We ran LAK + Landauer transport on Sn substituting for Cu at the Σ5 (310)[001] symmetric tilt grain boundary in θ-CuAl2 (2.2 solute atoms per nm²) (remark: the same calculation in r2SCAN missed its lab check on pure metals' clean boundaries; may include another fault beside the boundary; the solute changed the boundary's structure; may not be converged) and found that its increase in resistance-area product over the clean boundary is 0.157 fΩ m², its specific resistance is 0.681 fΩ m², its mean electron reflectivity is 38.2 % and its ballistic Landauer conductance per unit area is 0.5612 ×10¹⁵ S/m².

When the reaction Al(CH3)Cl2* → AlCl2* + CH3* on Al-terminated NiAl(100) is calculated with harmonic transition-state theory on RPBE//rev-vdW-DF2, the base-10 logarithm of the forward reaction rate constant in s⁻¹ at 200 °C is 5.7, the base-10 logarithm of the forward reaction rate constant in s⁻¹ at 300 °C is 6.8, the base-10 logarithm of the forward reaction rate constant in s⁻¹ at 400 °C is 7.6, the log10 of the reverse rate constant in s⁻¹ at 300 °C, per site at unit coverages is 6.5 and the log10 of the reactive uptake coefficient per gas-surface collision at T = 300 °C is 0.0.

We ran r2SCAN+rVV10 on polar orthorhombic (Pca21) Hf0.5Zr0.5O2 with Ba on 3.12% of the cation sites and compensating vacancies on 1.56% of the O sites ((001) film at -2% biaxial strain, one quasi-random Zr16Hf15BaO63 cell, lowest unconstrained path found for polarization reversal in 32 formula units) (remark: not checked against measurements) and found that its transition-state energy for polarization switching, relative to the initial polar state is 29.5 meV per formula unit.

We ran DFT-r2SCAN on hexagonal palladium silicide (P-62m) (Fe2P-type structure, in shear on (01-10) along [0001], other stresses relaxed) and found that its stiffness of the softest long-wavelength acoustic mode at a shear strain of 7% is 17.9 GPa.

We ran ωB97M-V/SMD//B3LYP-D4 on the third transition state in the aqueous cleavage of the Si-B bond of SiF3-BH3⁻ (a cluster model of boron-doped silicon) by water (3 further explicit waters, in pure water, associative path; at this point: Si-B breaks) and found that its WBI of the Si–B bond to the leaving group is 0.20, its q_IAO(central Si) is 2.00 e and its IAO atomic charge on the departing B atom is -0.37 e.

When ZnS (P63mc) (wurtzite structure, in shear on (0001) along [1-100], other stresses relaxed) is calculated with DFT-r2SCAN, the interatomic distance of the most elongated Zn-S neighbor pair at 33.2% applied shear strain is 2.556 Å and the interatomic distance of the most elongated Zn-S neighbor pair at 35% applied shear strain is 2.665 Å.

We ran r2SCAN with a full core hole on an O atom (neighbours Ga at 1.86 Å (which has 4 O), Ga at 1.89 Å (5 O), In at 2.10 Å (5 O); 2.72 Å from the defect) at an O vacancy (charge 0; the missing O was bonded to 2 Ga; nearest metals Ga at 1.6 Å, Ga at 1.7 Å, Ga at 2.6 Å, In at 3.3 Å and In at 3.5 Å) in In-Ga-O in the amorphous phase (In:Ga at. ratio 1:2) (1 eV broadening, energy scale calibrated to ZnO's measured peak) (remark: such values missed their lab check; a learned potential made the glass) and found that its oxygen K-edge XAS onset (0.25 Mb cross-section threshold) is 532.44 eV, its centroid energy of the O K-edge absorption spectrum between 528 and 548 eV is 538.92 eV, its O K-edge NEXAFS peak position (1st of 3) is 534.3 eV, its hν at the 2nd of 3 O K-edge absorption maxima is 538.8 eV and its energy of the 3rd of 3 absorption maxima at the oxygen K edge is 546.5 eV.

When the band of the Si-O stretch of O bonded to In and Si (one mode per cell) at the reacting site before the step In-O-H* + HfCl4 → In-O-HfCl3* + HCl (earlier: InMe3 binds at O-H and loses Me as CH4, then H2O replaces the grafted group's Me with OH, releasing CH4 (twice)) on α-cristobalite SiO2(101) with 4.9 single silanols per nm² (1.6 nm² cell) is calculated with r2SCAN+rVV10, the mean length of the bonds involved in the stretch is 1.593 Å, the bond-parallel Cartesian force constant k∥ between the two bonded atoms is 31.5 eV/Å² and the fraction of the band's vibrational character from the assigned motion is 77 %.

When gaseous Ir(OAc)3 (name: tris(acetato)iridium) is calculated with binary-encounter-Bethe (BEB) theory on G0W0 levels//ωB97X-D3(BJ) (remark: not checked against measurements), the peak total electron-impact ionisation cross-section is 30.9 Å² and the position of the maximum in the electron ionisation cross-section is 84 eV.

When the neutral hydrolysis of the B–O bond of the borosilicate glass model cluster B(OH)2–OSi(OH)3 in water (6 further explicit waters, in pure water, associative path) is calculated with ωB97M-V/SMD//B3LYP-D4 (remark: this method missed its lab check), the contribution of the gas-phase electronic energy to Δ‡G at T = 25 °C is -4.6 kJ/mol, the solvation part of ΔG_act (continuum model, T = 25 °C) is -15.8 kJ/mol, the ZPE correction to the activation free energy at 25 °C is 4.0 kJ/mol, the thermal enthalpy contribution to ΔG‡ at 25 °C is -6.8 kJ/mol and the −TΔ‡S (25 °C) is 64.9 kJ/mol.

We ran B3LYP-D4/C-PCM on the intermediate in the aqueous oxidation of the Si-C bond of Si(OSiH3)2(OH)-CH3 (a cluster model of a low-k organosilicate) by peracetic acid (3 further explicit waters, etchant at 1 mol/L, multistep oxidation; at this point: adduct) and found that its d(Si–C) for the bond to the leaving group is 1.856 Å.

We ran DD-r2SCAN on a complex of a substitutional La impurity at the Zr site and an O vacancy in HZO (Pc) (an ordered alloy, in its lowest form at each charge) (remark: not checked against measurements) and found that its transition level ε(0/-) measured from the VBM is 5.01 eV, its pressure coefficient of the (0/-1) transition level relative to the valence band maximum is 8 meV/GPa and its rate of change with pressure of EC − ET for the (0/-1) level is 6 meV/GPa.

When the reaction Hf(MeCp)* → Hf* + (MeCp)* on Si-terminated HfSi(210) (axes b < c < a) is calculated with harmonic transition-state theory on RPBE//rev-vdW-DF2 (remark: a much lower path may exist), the base-10 logarithm of the forward reaction rate constant in s⁻¹ at 200 °C is -10.4, the base-10 logarithm of the forward reaction rate constant in s⁻¹ at 300 °C is -6.3, the base-10 logarithm of the forward reaction rate constant in s⁻¹ at 400 °C is -3.5 and the log10 of the reverse rate constant in s⁻¹ at 300 °C, per site at unit coverages is 9.7.

When Cu in an interstitial position in cubic trimolybdenum silicide (Pm-3n) is calculated with optB86b-vdW on r2SCAN geometries (remark: not checked against measurements), the solution energy of Cu relative to bulk Cu is 5.80 eV.

We ran DFT-r2SCAN on a complex of an In vacancy and H in an interstitial position in CuAu-I ordered InGaAs2 (P-4m2) (In and Ga in alternate (001) planes (the real alloy is mostly random), charge -2, Cs symmetry, local vibrational mode: the 3rd highest of 3, a bend or wag of H across its bond to As) and found that its harmonic frequency shift on replacing the defect's hydrogen with deuterium is -138.5 cm^-1 and its harmonic H/D frequency ratio with the defect's H replaced by D is 1.383.

We ran rev-vdW-DF2 on manganese interstitial embedded in the layer of an unsupported 2H-MoSe2 monolayer (remark: the same atoms are lower as another defect; its spin or shape changed in this method; such values missed their lab check) and found that its transition level ε(0/-) measured from the VBM is 1.62 eV, its transition level ε(0/-) measured down from the CBM is -0.12 eV and its charge-state transition energy E(0/-1) on the absolute vacuum scale is -3.92 eV.

When O_i in a-In-Ga-Zn-O (In:Ga:Zn = 1:2:1) (at a site where it rests at charge 0 as a peroxide ion, with O bonded to In at 2.11 Å, Zn at 2.11 Å, and O bonded to Ga at 1.85 Å, In at 2.32 Å) is calculated with DFT-HSE06 (remark: a learned potential made the glass; not checked against measurements, and a related check on crystals missed; a single hole may be bound too weakly; one site in one model), the transition level ε(0/-) measured down from the CBM is 1.21 eV, the transition level ε(0/-) measured from the VBM is 1.65 eV and the transition level ε(-/2-) measured from the VBM is 1.34 eV.

When thermal ALD of ZrSi2 on Si-terminated ZrSi2(021) (axes c < a < b) from Zr(CH3)2Cp2, then SiH3CH3 (doses: 10 Pa for 2 s then 100 Pa for 10 s, with 5 s purges) is calculated with a mean-field microkinetic model on optB88-vdW//rev-vdW-DF2 (worse than guessing on published processes) (remark: this model missed its lab check; the model has no sink for the precursor's carbon, so any that stays limits growth; no growth of ZrSi2, with solid SiC favoured; that may be false, as this functional puts deposition too far uphill), the net growth per cycle of silicon at a deposition temperature of 100 °C is 0.00 atoms/nm², the net growth per cycle of zirconium at a deposition temperature of 100 °C is 0.00 atoms/nm², the net growth per cycle of silicon at a deposition temperature of 200 °C is 0.00 atoms/nm² and the net growth per cycle of zirconium at a deposition temperature of 200 °C is 0.00 atoms/nm².

When H/Ru(10-10) with 17.4 H atoms nm⁻² adsorbed on the originally clean surface (0.92 nm² cell) is calculated with r2SCAN+rVV10 (remark: r2SCAN+rVV10's magnetism here may be an artefact), the q_H from Bader charge analysis, averaged over added H with 3 Ru in the first coordination shell is -0.22 e and the mean H-Ru bond distance for added H coordinated to 3 Ru is 1.882 Å.

We ran rev-vdW-DF2//r2SCAN+rVV10 on the reaction N-AlMeCl* + H → N-AlMe* + HCl (ligand's removal by a hydrogen atom; following N-H* + AlMe2Cl → N-AlMeCl* + CH4; the grafted Al is bonded to one N and one NH2 of the surface) on AlN (10-10) facet with one Al–NH2 bond per top Al and one N–H bond per top N (0.93 nm² cell) (remark: not checked against measurements; a lower path may exist; includes a rearrangement after desorption; no saddle was found) and found that its overall barrier height including desorption, max(Ej − Ei) over all states i and later states j is 0.86 eV.

We ran transition-state theory with Eckart tunneling on ωB97M-V//ωB97X-D3(BJ) on the gas-phase ligand-exchange reaction Hf(CH3O)4 + SiH2Cl2 → Hf(CH3O)3Cl + SiH2ClOCH3 (remark: not checked against measurements; overstated, as the saddle lies below the reactants) and found that its base-10 logarithm of the limiting high-pressure rate constant k∞ in cm³ molecule⁻¹ s⁻¹ at 100 °C is -12.2, its base-10 logarithm of the limiting high-pressure rate constant k∞ in cm³ molecule⁻¹ s⁻¹ at 200 °C is -12.9, its base-10 logarithm of the limiting high-pressure rate constant k∞ in cm³ molecule⁻¹ s⁻¹ at 300 °C is -13.2 and its base-10 logarithm of the limiting high-pressure rate constant k∞ in cm³ molecule⁻¹ s⁻¹ at 400 °C is -13.4.

When the reaction CH3* → CH2* + H* on Al-terminated γ-TiAl(110) precovered with 10.2 CH3 per nm² (1.37 nm² cell) is calculated with rev-vdW-DF2 (remark: not checked against measurements; the surface itself rearranges; the layer rearranges into a lower form than its reference; the layer has a lower arrangement that the search missed; may include a further rebuilding of the surface), the ΔE of reaction with adsorbates at infinite separation is -1.06 eV.

We ran collision-limit rate theory on ωB97M-V//ωB97X-D3(BJ) on the gas-phase ligand-exchange reaction Zr(CH3)2F2 + Al(CH3)3 → Zr(CH3)3F + Al(CH3)2F (remark: not checked against measurements; no saddle was found, and the real rate may be far lower) and found that its log10 of an upper limit on the rate constant (cm³ molecule⁻¹ s⁻¹) at 100 °C in the high-pressure limit is -13.8, its log10 of an upper limit on the rate constant (cm³ molecule⁻¹ s⁻¹) at 200 °C in the high-pressure limit is -12.8, its log10 of an upper limit on the rate constant (cm³ molecule⁻¹ s⁻¹) at 300 °C in the high-pressure limit is -12.0 and its log10 of an upper limit on the rate constant (cm³ molecule⁻¹ s⁻¹) at 400 °C in the high-pressure limit is -11.5.

When a single In adatom on Ag(111) is calculated with transition-state theory on RPBE with r2SCAN+rVV10's prefactor (remark: the same calculation in r2SCAN+rVV10 missed its lab check on barriers; only a scale, as the barrier is under 3 kT), the k_hop per path along the easiest direction (T = 25 °C) is 3.7e+11 s⁻¹, the k_hop per path along the easiest direction (T = 100 °C) is 4.3e+11 s⁻¹, the k_hop per path along the easiest direction (T = 250 °C) is 5.2e+11 s⁻¹ and the k_hop per path along the easiest direction (T = 400 °C) is 5.7e+11 s⁻¹.

We ran HSE06-D3//r2SCAN+rVV10 on MoF6 adsorbed on fluorinated rutile SnO2(110) with 4.7 terminal and 4.7 bridging F per nm² (coverage 0.78 per nm², intact) (remark: not checked against measurements; depends on the slab's thickness) and found that its adsorption energy E_ads (negative = exothermic) is -0.39 eV.

When a C atom (bonded to H and 2 C) of intact adsorbed hexafluoroacetylacetone (enol) on amorphous Si2N2O with 1.7 NH2, 3.4 OH and 3.4 NH per nm² (coverage 0.85 per nm²) is calculated with PBEsol ΔSCF on r2SCAN+rVV10 geometries (remark: not checked against measurements; one small patch, and a learned potential made the glass; the surface is metastable, as it has a lower form; at best metastable, as a reacted form is lower), the ΔBE(C 1s) vs. C bonded to H and 2 C in Hhfac(g) is -2.18 eV.

We ran rev-vdW-DF2 on the band of the rock of GeH3 bonded to Si (mixed with the motion of the slab's own bonds; 2 modes per cell) at the reacting site after the step GeH4(g) → GeH3* + H* (at two bonded surface atoms (bare Si and bare Si)) on otherwise H-covered Si(110) (1.3 nm² cell) (remark: not checked against measurements; the product may have lower forms) and found that its IR band intensity per simulation cell (electric field along the surface normal) is 1.2 km/mol.

When an O atom (bonded to 1 In, 1 Ga and 2 Zn; 2.79 Å from the defect) at an O vacancy with one H 2.1 Å away (charge -1; as H on metal; the missing O was bonded to 1 In, 1 Ga and 1 Zn; the metals nearest to the vacant site are Zn at 1.5 Å, Ga at 1.6 Å, In at 2.4 Å, Ga at 3.1 Å and Zn at 3.3 Å) in amorphous In-Ga-Zn-O (In:Ga:Zn = 1:3:2) is calculated with DFT-r2SCAN (remark: not checked against measurements; a learned potential made the glass; the structure isn't a minimum in HSE06; metals trap two of the electrons, and in HSE06 such forms are almost never as stable as charge +1; without the cell's charged background, about 0.2 eV higher per unit of positive charge; with the core hole its sign may differ), the initial-state chemical shift of the O 1s binding energy from its mean in the defect-free film is 0.12 eV and the O 1s binding energy shift without final-state effects, relative to the same atom in the absence of the defect is -0.02 eV.

When the fifth transition state in the aqueous cleavage of the Si-Si bond of SiF3-SiF3 (a cluster model of silicon) by F⁻ (3 further explicit waters, etchant at 1 mol/L, associative path; at this point: Si-O forms and 2 H transfers) is calculated with B3LYP-D4/C-PCM, the Si–Si(leaving group) distance is 4.486 Å and the imaginary-mode frequency νi (magnitude) is 389 cm^-1.

We ran DFT-r2SCAN on a Ga atom (bonded to 4 O; 2.53 Å from the defect) at interstitial H (charge -1; as H on metal; nearest metals Ga at 1.6 Å, Ga at 2.0 Å, Ga at 2.5 Å, Ga at 3.1 Å and Zn at 3.4 Å) in Ga-Zn-O in the amorphous phase (Ga:Zn at. ratio 2:1) (remark: such values missed their lab check; a learned potential made the glass; usually not the lowest form at this charge; the sign means little, as η is near 1) and found that its ⁷¹Ga quadrupole coupling constant (C_Q) is 13.0 MHz and its EFG asymmetry parameter η is 0.96.

We ran HSE06 on r2SCAN geometries on an O atom (neighbours In at 2.05 Å (which has 5 O), In at 2.09 Å (6 O), In at 2.11 Å (6 O); 2.95 Å from the defect) at interstitial H (charge -1; as H on metal; nearest metals Zn at 1.7 Å, In at 1.9 Å, Zn at 2.9 Å, Zn at 3.4 Å and Ga at 3.5 Å) in amorphous In-Ga-Zn-O (In:Ga:Zn = 2:1:3) (remark: such values missed their lab check; a learned potential made the glass; usually not the lowest form at this charge; includes a lasting rearrangement of the glass) and found that its C_Q (e²qQ/h) of ¹⁷O is 4.70 MHz and its EFG asymmetry parameter η is 0.40.

When Mn on Al's site at the As core of the perfect 60° dislocation in cubic aluminum arsenide (F-43m) (Burgers vector 1/2⟨110⟩, line along ⟨110⟩, glide plane (111), core structure: glide set, with a 5/7 ring and a single period, one defect per 16.1 Å of line) is calculated with DFT-r2SCAN (remark: not checked against measurements), the charge transition level ε(+1/0) in the bulk, relative to the VBM is 0.06 eV and the charge transition level ε(0/-1) in the bulk, relative to the VBM is 0.38 eV.